{"formula": "tetragonal AcNaPb2S4", "sg": "No. 139", "case": "(100)-oriented surface, 5.9 Å slab", "xc": "BEEF-vdW", "remark": "doubtful: it includes the strain energy of another functional's geometry", "surface energy per unit area [J m-2]": 0.3}